First-principles data

Within r2SCAN with semicore states, a Zn atom (bonded to 4 O at 1.95 to 2.06 Å) in amorphous 1:1:4 indium-gallium-zinc oxide (quenched sample no. 1, free of defects) (remark: such values missed their lab check; a learned potential made the glass; the sign means little, as η is near 1) is found to have a ⁶⁷Zn C_Q of 11.3 MHz.

Gd-substituted AlN in the layered hexagonal phase, kept flat, with Gd at 8.33% cation-site occupancy (in-plane lattice fixed to that of wurtzite (0001) at 0% biaxial strain, one Al$_{44}$Gd$_{4}$N$_{48}$ special quasirandom structure) was studied in r2SCAN+rVV10 (remark: not checked against measurements), where its total energy difference with respect to the wurtzite-phase film equals 424.8 meV per formula unit.

the aqueous equilibrium [VO(C2HO4)(OH)(H2O)2]⁺ ⇌ [VO(C2O4)(OH)(H2O)2] + H⁺ (ligand, in any protonation state: oxalate) was studied in ωB97M-V/SMD//B3LYP-D4 with 12 explicit outer waters plus a DLPNO-CCSD(T) correction found without them (remark: the same calculation in ωB97M-V/SMD missed its lab check; the method's mean absolute error on like measurements is 1.9 log units; a species often fell apart among outer waters), where its −log K$_{a}$ at 25 °C equals -4.6.

N on O's site in amorphous Ga2O3 (at an O site originally bonded to Ga at 1.83 Å, Ga at 1.90 Å, Ga at 1.93 Å, Fermi level at the conduction band minimum, against ½N2 and ½O2) was studied in r2SCAN (remark: a learned potential made the glass; not checked against measurements, and a related check on crystals missed; a single hole may be bound too weakly; one site in one model), where its formation energy in charge state 0 equals 4.48 eV.